DFT results

We ran r2SCAN+rVV10 with dielectric-dependent hybrid r2SCAN band edges on a GaSb(110) [F4̄3m]/AlSb(110) [F4̄3m] stack and found that its VBM of GaSb relative to AlSb is 0.54 eV. Measurements on the interface of GaSb with AlSb find a valence band offset of 0.4 eV (in size, superlattice, photoemission).
When the 4H-SiC(0001̄)–ScPt₃ interface is calculated with r2SCAN, the interface energy E_int is 1.29 J m-2.
When amorphous Zn0.9Si0.1O1.1 on GaN is calculated with r2SCAN (remark: a learned potential made the glass), the dielectric film density is 4.844 g/cm^3 and the electronic contribution to the insulator's dielectric constant is 3.668.
When the a-Y₀.₈Mg₀.₂O₁.₄/GaN interface is calculated with r2SCAN with hybrid band edges (remark: a learned potential made the glass; this method failed a lab check: barrier for electrons), the CBM of Y₀.₈Mg₀.₂O₁.₄ relative to GaN is 1.629 eV.
We ran r2SCAN+rVV10 on BN(0001) [P6₃/mmc] on top of HfO₂(101̄) [P2₁/c] and found that its work of separation W_sep is 0.50 J m-2, its shortest nearest-neighbor distance across the interface is 1.53 Å and its dipole potential step across the interface is 0.68 eV.
When C49-type TiSi₂(001) covered by Rh(111) is calculated with r2SCAN+rVV10, the metal–substrate distance is 1.81 Å.
We ran r2SCAN+rVV10 with HSE06 band edges on Pmc21 InGaN2(010) [wurtzite (10-10)] on Pbcn MgNb2O6(100) and found that its VBM of InGaN₂ relative to MgNb₂O₆ is 2.17 eV and its CBM of InGaN₂ relative to MgNb₂O₆ is -1.42 eV.
When a ZrSi₂(010) [Cmcm]/SiC₂N₄(110) [Pn3̄m] stack is calculated with r2SCAN+rVV10 with HSE06 band edges (remark: this method failed a lab check: a barrier's change between two metals on one substrate), the Ec − EF at the interface is 3.17 eV and the EF − Ev at the interface is 2.39 eV.
When a CdSe(101̄0) [P6₃mc]/WS₂(0001) [P6₃/mmc] stack is calculated with r2SCAN+rVV10 with HSE06 band edges, the VBM of CdSe relative to WS₂ is -0.60 eV and the CBM of CdSe relative to WS₂ is -0.65 eV.
When a Zn₃Ir/a-SiO₂ gate stack is calculated with r2SCAN (remark: a learned potential made the glass), the WF_eff is 3.781 eV, the Φm,vac (separated metal slab) is 4.030 eV and the unrelaxed Wad is 0.187 J m-2.
We ran r2SCAN+rVV10 with HSE06 band edges on an In2Se3-tet/SnSe₂ van der Waals heterostructure (remark: unreliable, as it has next to no gap) and found that its CBM of In₂Se₃-tet relative to SnSe₂ is 1.008 eV.
When a GaRe/a-Al₂O₃ gate stack is calculated with r2SCAN (remark: a learned potential made the glass; this method failed a lab check: effective work function on HfO₂), the WF_eff is 4.068 eV.
When Mo₂C(110) covered by Ca(001) is calculated with r2SCAN+rVV10, the work of separation W_sep is 2.37 J m-2, the metal–substrate work of adhesion Wa (not exceeding 2σ_metal) is 1.10 J m-2, the contact angle θ is 0 deg and the metal–substrate distance is 1.84 Å.
When Fm-3m Cu(111) on Fddd RuAl2(111) is calculated with r2SCAN+rVV10 (remark: this method failed a lab check: work of separation), the work of separation W_sep is 2.95 J m-2.
When Si→B substitution at the TiN(001)/Si(001) junction interface (1.35×10¹⁴/cm²) is calculated with HSE06 (remark: an idealized interface; the same calculation in r2SCAN failed its lab check), the energy on the substitutional site in the interior of Si relative to the main interface site is 0.71 eV, the solute energy relative to the main interface site (Si site, third atomic layer on the Si side) is 0.19 eV, the energy at the substitutional site in the second Si atomic layer relative to the main interface site is 0.00 eV and the total energy with the impurity replacing Si in the first atomic layer of Si minus that with it at the main interface site is 0.11 eV.
When Fm-3m ThP(100) on P41212 TeO2(101) is calculated with r2SCAN+rVV10 (remark: this method failed a lab check: work of separation), the work of separation W_sep is 2.20 J m-2.